CoSn8 (P-62m)
functional: r2SCAN+rVV10
A({0001})/A$_{total}$ from the Wulff construction: 8 %

T2-MgAl$_{2}$C$_{2}$, face: (0 0 1)
functional: DFT (r2SCAN)
A({0001})/A$_{total}$ from the Wulff construction: 26 %

trigonal Dy$_{2}$CF$_{2}$ (P$\bar{3}$m1), face: (0 0 1)
functional: r2SCAN+rVV10
A({0001})/A$_{total}$ from the Wulff construction: 46 %